Computed values

* orthorhombic TiSi(001) on a cubic ZnS(110) substrate: r2SCAN+rVV10 with HSE06 band edges (remark: this method failed a lab check: a barrier's change between two metals on one substrate) φBn 1.33 eV, φBp 2.08 eV
* TaN on a BeTe(001) substrate: r2SCAN with HSE06 band edges (remark: this method failed a lab check: a barrier's change between two contacts on one III–V crystal; this method failed a lab check: a barrier's change between two nitrides or other such compounds on Si or Ge) φBn 2.14 eV, φBp 0.273 eV
* hexagonal AuSn(10-10) on an orthorhombic SrZrO3(010) substrate: r2SCAN+rVV10 with HSE06 band edges (remark: this method failed a lab check: a barrier's change between two metals on one substrate) φBn 1.58 eV, φBp 3.72 eV
* FeB-type TiB(001) on a trigonal MgAl2C2(0001) substrate: r2SCAN+rVV10 with HSE06 band edges (remark: this method failed a lab check: a barrier's change between two metals on one substrate) φBn 1.28 eV, φBp 1.25 eV
* Fm-3m Au(110) on P-3m1 MgI2(0001): r2SCAN+rVV10 with HSE06 band edges (remark: this method failed a lab check: a barrier's change between two metals on one substrate) φBn 1.43 eV, φBp 2.71 eV
* trigonal Ti3O(0001) on a trigonal Mg3Sb2(0001) substrate: r2SCAN+rVV10 with HSE06 band edges (remark: this method failed a lab check: a barrier's change between two metals on one substrate) φBn -0.329 eV, φBp 0.846 eV
* orthorhombic Mo2C(010) on a cubic BAs(110) substrate: r2SCAN+rVV10 with HSE06 band edges (remark: this method failed a lab check: a barrier's change between two metals on one substrate) φBn 1.62 eV, φBp 0.131 eV
* cubic Yb(100) on a cubic MgS(100) substrate: r2SCAN+rVV10 with HSE06 band edges (remark: this method failed a lab check: a barrier's change between two metals on one substrate) φBn 0.671 eV, φBp 3.16 eV
* cubic Fe(110) on an orthorhombic CaZrO3(001) substrate, coincidence cell 2: r2SCAN+rVV10 with HSE06 band edges (remark: this method failed a lab check: a barrier's change between two metals on one substrate) φBn 1.14 eV, φBp 4.49 eV
* Im-3m V(110) on Im-3 CoSb3(110): r2SCAN+rVV10 with HSE06 band edges (remark: this method failed a lab check: a barrier's change between two metals on one substrate) φBn 0.612 eV, φBp 0.182 eV
* Fm-3m HfB12(100) on Fm-3m MgS(100): r2SCAN+rVV10 with HSE06 band edges (remark: this method failed a lab check: a barrier's change between two metals on one substrate) φBn 1.63 eV, φBp 2.21 eV
* Pt on an InAs(001) substrate: r2SCAN with HSE06 band edges (remark: this method failed a lab check: a barrier's change between two contacts on one III–V crystal; this method failed a lab check: a barrier's change between two nitrides or other such compounds on Si or Ge) φBn -0.353 eV, φBp 0.602 eV
* Ni3Ge on a Ge(001) substrate: r2SCAN with HSE06 band edges φBn 0.731 eV, φBp -0.0788 eV
* tetragonal FeNi(001) on a cubic perovskite KTaO3(100) substrate: r2SCAN+rVV10 with HSE06 band edges (remark: this method failed a lab check: a barrier's change between two metals on one substrate) φBn 0.0359 eV, φBp 3.39 eV
* monoclinic Ta2Te3(20-1) on a cubic ZnS(100) substrate: r2SCAN+rVV10 with HSE06 band edges (remark: this method failed a lab check: a barrier's change between two metals on one substrate) φBn 2.50 eV, φBp 0.899 eV
* 3C-Ag(111) on an orthorhombic perovskite NaMgF3(101) substrate: r2SCAN+rVV10 with HSE06 band edges (remark: this method failed a lab check: a barrier's change between two metals on one substrate) φBn 3.65 eV, φBp 5.96 eV
* hexagonal Ru(0001) on a rhombohedral Al2O3(0001) substrate: r2SCAN+rVV10 with HSE06 band edges (remark: this method failed a lab check: a barrier's change between two metals on one substrate) φBn 3.75 eV, φBp 4.44 eV
* NaTaO3(001) with an Ir(001) overlayer: r2SCAN+rVV10 with HSE06 band edges φBn 0.949 eV
* CsCl-type TbMg(110) on a C-type Lu2Si2O7(110) substrate: r2SCAN+rVV10 with HSE06 band edges (remark: this method failed a lab check: a barrier's change between two metals on one substrate; 4f levels left out) φBn 1.41 eV, φBp 5.32 eV
* Sc2Si2O7(111) with a Mo(110) overlayer: r2SCAN+rVV10 with HSE06 band edges φBn 2.03 eV
* Pnma ZrPtGe(001) on Fm-3m CaO(100), fit 2: r2SCAN+rVV10 with HSE06 band edges (remark: this method failed a lab check: a barrier's change between two metals on one substrate) φBn 1.98 eV, φBp 3.33 eV
* hexagonal Ru(10-11) on a cubic C(100) substrate: r2SCAN+rVV10 with HSE06 band edges (remark: this method failed a lab check: a barrier's change between two metals on one substrate) φBn 4.37 eV, φBp 0.935 eV
* 1L-MoSSe (S side down) contacted by HfN(100): r2SCAN+rVV10 with HSE06 band edges (remark: this method failed a lab check: a barrier's change between two contacts, against spectra) φBn 0.371 eV, φBp 1.58 eV
* Fe2P-type Pd2Si(10-10) on a cubic C(110) substrate, coincidence cell 3: r2SCAN+rVV10 with HSE06 band edges (remark: this method failed a lab check: a barrier's change between two metals on one substrate) φBn 4.29 eV, φBp 1.01 eV